Calculated properties

Compound	Space group	Case	Theory	Result	experiment
ZnCdS2	#115	under 1 GPa	GW (G₀W₀@PBE)	calculated electronic band gap 2.44 eV	-
BaAlGe	I41md	-	DFT (r2SCAN)	DOS near E_F (about ±0.2 eV) 0.581 states/eV per atom	-
Si	-	-	DFT-PBEsol	orientationally averaged electronic relative permittivity ε_r,∞ 13.36; average κ_L at 300 K 127.9 W/mK; direction-averaged lattice contribution to the thermal conductivity at 300 K with every element isotopically pure 134.3 W/mK; polarization-averaged long-wavelength refractive index 3.656; birefringence n_∥ − n_⊥ relative to the optic axis 0.000	electronic permittivity 11.8 (from refractive index extrapolated to long wavelength), thermal conductivity 1.5 W/(cm K) (diamond), refractive index 3.5 (mid-infrared)
RuCu	P-6m2	-	WC	DOS near E_F (about ±0.2 eV) 1.222 states/eV per atom; ⟨v_F⟩ 3.721 10⁵ m/s; unscreened plasma energy averaged over polarisation directions 7.336 eV; basal-plane Drude plasma energy ħω_p 7.952 eV; bare c-axis plasma frequency ω_p,c 5.913 eV; (ρλ)_avg over directions 4.600 10⁻¹⁶ Ω m²	-
PtAl3	P-6m2	-	vdW-DF2	⟨v_F⟩ 6.843 10⁵ m/s	-
K8SeS3	#221	-	DFT-PBEsol	speed of sound (shear waves, polycrystal) 2.196 km/s; θ_D from the mean sound velocity 226.3 K	-
RbS2	#139	-	DFT (r2SCAN)	DOS near E_F (about ±0.2 eV) 1.081 states/eV per atom; ⟨v_F⟩ 2.566 10⁵ m/s; unscreened plasma energy averaged over polarisation directions 2.820 eV; basal-plane Drude plasma energy ħω_p 1.954 eV; bare c-axis plasma frequency ω_p,c 4.027 eV; (ρλ)_avg over directions 18.36 10⁻¹⁶ Ω m²	-
Ag3CuI4	#215	-	PET-OMAD-S (machine-learned potential)	Voigt–Reuss–Hill shear modulus 7.20 GPa; VRH Young's modulus 20.26 GPa; ω_max(Γ) of the simulation cell 142.8 cm-1; enthalpy of mixing ΔH_mix from the F-43m end members CuI and AgI 3.979 meV atom⁻¹; Poisson's ratio (Hill) 0.407; v_L (polycrystal) 2.808 km/s	-